First-principles data

compound  space group  system  method  remark  result
H abstraction from adsorbed SiHOC(CF3)(CHC(CF3)(O)), giving SiOC(CF3)(CHC(CF3)(O))* + H*, on Rh(111)  -  -  harmonic transition-state theory on rev-vdW-DF2  this method missed its lab check on barriers  base-10 logarithm of the forward reaction rate constant in s⁻¹ at 200 °C 11.9; base-10 logarithm of the forward reaction rate constant in s⁻¹ at 300 °C 12.2; base-10 logarithm of the forward reaction rate constant in s⁻¹ at 400 °C 12.3; log10 kb (s⁻¹ per site, unit coverages) at 300 °C 10.2
gaseous SeH(OiPr)⁺  -  doublet, cation of: hydrido(isopropoxo)selenium  ωB97X-D3(BJ)  the ion is at best metastable  Hirshfeld charge of the selenium atom 0.58 e; Hirshfeld atomic charge of the terminal H on the Se centre 0.12 e; q_Hirshfeld(OiPr) 0.30 e; unpaired spin population on selenium from Hirshfeld analysis 0.65; net Hirshfeld spin population at the lone H ligand of the central Se 0.01; Hirshfeld spin population summed over the atoms of the isopropoxido ligand 0.34
PbCdLi2  F-43m  r2SCAN-relaxed structure  r²SCAN + spin-orbit coupling + Boltzmann transport with a constant mean free path  the same calculation in r2SCAN missed its lab check; the lattice has imaginary phonons at 295 K in one or more functionals  ordinary low-field Hall coefficient RH at 295 K (negative for electrons) -42.4 ×10⁻¹⁰ m³/C
reaction Ru(CH3NC(CH3)NCH2)(Me-amd)(CO)2* → Ru(Me-amd)(CO)2* + CH3NC(CH3)NCH2* on Ru(0001)  -  Me-amd: N,N'-dimethylacetamidinate  RPBE//rev-vdW-DF2  the barrier may be far too high, as the path may not begin at the reactant's lowest pose; no saddle, as the path falls straight to the products  proposed-path barrier height above the adsorbed initial state 0.45 eV
gaseous HCOF  -  name: formyl fluoride  ωB97M-V without VV10//ωB97X-D3(BJ)  -  magnitude of the dipole moment 2.13 D
titanium(III) nitride  Fm-3m  vacancy-mediated Cu diffusion, substituting for N, as a complex with a vacant N site  PBEsol on r²SCAN geometries  not checked against measurements; activation energies built on it missed their lab check  migration energy for three-dimensional diffusion 2.82 eV; maximum saddle-point energy of the dopant-moving jumps, with the lowest dopant–vacancy pair as zero 1.92 eV
Si-N bond-breaking reaction in wet etching of silicon nitride by aqueous HF plus H3O⁺ (cluster model Si(NH2)2(OH)-NHSiH3)  -  reactants plus 3 explicit H2O, preformed etchant complex conc. 1 M, associative mechanism  LC-ωPBE-D3(BJ)/SMD//B3LYP-D4  this method missed its lab check  Gibbs free energy of the fourth transition state (3 H transfers) relative to the separated reactants at 25 °C -81.6 kJ mol⁻¹; free energy ΔG of the fourth reaction intermediate referenced to infinitely separated reactants (adduct, 25 °C) -137.4 kJ mol⁻¹; ΔG of TS5 (Si–N cleavage) vs. separated reactants at 25 °C -106.6 kJ mol⁻¹; Gibbs free energy of the product complex relative to the separated reactants at 25 °C -141.6 kJ mol⁻¹
rock-salt AlN co-doped with 16.7 at.% Ca and 16.7 at.% Zr (cation basis)  -  relaxed lattice parameters and positions (zero stress), one Al32Ca8Zr8N48 SQS, no configurational averaging  HSE06 on r²SCAN+rVV10 geometries  this method missed its lab check  calculated band gap (counting any defect levels) 2.58 eV
clean platinum (111) surface  -  ordered monolayer of the thiol C18H38S (R-SH → RS* + ½ H2, R = octadecyl), 3.75 molecules per square nanometre, with 1 in the computational cell  r²SCAN+rVV10 on rev-vdW-DF2 geometries  not checked against measurements  ΔE_rxn per molecule (vs uncoated surface + gas, negative if favourable) -3.27 eV; bare-substrate work function 5.82 eV
bare Mo(110) surface  -  surface Mo atom (bonded to 10 Mo, and to F of the adsorbate; 0.1 Å above the adsorbate-free surface's top heavy atom; one of 3 alike) beside intact adsorbed SiF4, adsorbed at an areal density of 0.89/nm²  r²SCAN+rVV10  at best metastable, as a reacted form is lower  minimum bond distance r_min(Mo–Mo) 2.68 Å; maximum Mo–Mo bond length 3.24 Å; substrate–adsorbate bond distance d(Mo–F) 2.19 Å
amorphous SiO2 with 4.1 OH per 100 Å² of surface  -  bis(cyclopentadienyl)ruthenium adsorbed on a full inhibitor layer of bis(dimethylamino)dimethylsilane (bound by SiMe2(NMe2)2 + H* → SiC4H12N* + C2H7N; 2.1 per nm²), in-plane cell area 1.45 nm²  transition-state theory on ωB97M-V//r²SCAN+rVV10  not checked against measurements; one patch of a glass that a learned potential made; the slab has a lower form; with estimated vibrations  Ea(molecular desorption, 250 °C) in the Arrhenius rate law 0.71 eV; 150 °C rate constant for desorption as the intact molecule, as log10(k/s⁻¹) 7.9; 250 °C rate constant for desorption as the intact molecule, as log10(k/s⁻¹) 9.5; 350 °C rate constant for desorption as the intact molecule, as log10(k/s⁻¹) 10.6
pre-reaction complex in the gas-phase reaction of HfI4 with cyclo[NHSiH2NHSiH2] to give Hf(NHSiH2NHSiH2I)I3  -  singlet; second reactant: a molecular model of a silazane ring of two Si; surface modeled: silicon nitride  PBE0-D3(BJ)//ωB97X-D3(BJ)  not checked against measurements; a structure keeps a stray imaginary mode  298 K enthalpy referenced to the isolated reactants -88.9 kJ mol⁻¹
monoclinic hafnium(IV) oxide  -  In substituting for Hf neighboring a vacancy on the O sublattice (In_Hf–V_O), charge -2, spin 1/2, on the O site with 3 Hf at a mean 2.08 Å, about C1 symmetry, nucleus: O with 3 Hf at 2.04 to 2.14 Å, 3.78 Å from the atom with the most spin  HSE06 hybrid DFT  -  p-orbital spin population in the atom's PAW sphere 0.005 electrons
N on O's site in a stack of monoclinic HfO2(010) between W(110) electrodes with 5.6 more O per nm²  -  1.7 Å from the electrode's outer plane at interface 1, at a site bonded to 2 Hf + 2 W, 9.4×10¹³ per cm²  HSE06 hybrid DFT  one site in one model; not checked against measurements  E_form (EF = electrode Fermi level, μ referenced to molecular N2 and O2) 2.49 eV
regular network O atom close to the interface of amorphous HfO2 on amorphous In2O3  -  6.5 Å into the amorphous In2O3 from interface 1, total charge +1, reaction: O-H → H on another O, sought towards the channel's middle  HISS  one path at one site in one model; the reactants have a lower arrangement; the products have a lower arrangement; not checked against measurements  energy change of the reaction (products minus reactants) 0.13 eV
Sc_Ti at the 180° (100) domain wall in tetragonal PbTiO3  -  coherently strained on SrTiO3, defect in the -1 charge state at (0.5, 0.5, 0.5) of the non-polar reference cell, areal defect density on the wall 1/65 Å⁻²  r²SCAN+rVV10  -  minimum bond length at Sc in the minimum-energy configuration at the domain wall 2.02 Å; Sc Bader charge at the energetically favoured wall site 2.09 e; min. Sc bond length (preferred domain) 1.98 Å; AIM charge of Sc (Bader partitioning) in the domain of lowest energy 2.08 e